Calculated properties

Within r2SCAN+rVV10, the (110) surface of NbNiAl2 (space group P4/mmm) (6.0 Å film) is found to have a N(E) within ~0.2 eV of EF of 0.644 states/eV per atom.

Within DFT-r2SCAN, Sc6Ru5Ge (space group Immm) is found to have a N(E) within ~0.4 eV of EF of 0.412 states/eV per atom.

stannite Cu2HgGeS4(100) surface (space group I-42m) (13.6 Å film) was studied in DFT-PBEsol, where its workfunction equals 5.8 eV.

A (100)-oriented slab of SrMg2Ir2 (about 11 Å thick (on the ordered crystal's own axes)) was studied in DFT-r2SCAN, where its workfunction equals 3.8 eV.

xifengite (Fe5Si3) was studied in DFT-r2SCAN, where its largest on-site spin moment equals 2.326 μ_B. As measured, it has an ordered moment of 1.05 μB (D8_8 (Mn5Si3 type), for Fe, 0 K, 4d site).

Within DFT-r2SCAN, ordered CuInS1.5Te0.5 (space group C2) is found to have a lattice parameter a of 12.78 angstrom, a cell length b of 5.713 angstrom, a c lattice constant of 5.679 angstrom and an interaxial angle β in the conventional cell of 116.2 degrees.

Within DFT (LDA), a neutral Si vacancy (site 10 of 11) in GeSi15 (space group Pmm2) (32-atom cell, Ge-rich) (remark: doubtful: it includes the strain energy of another functional's geometry) is found to have a formation energy of 3.5 eV.

Within DFT (LDA), MgZn2(001) surface (space group C2/c) (12.1 Å film) is found to have a workfunction of 4.0 eV.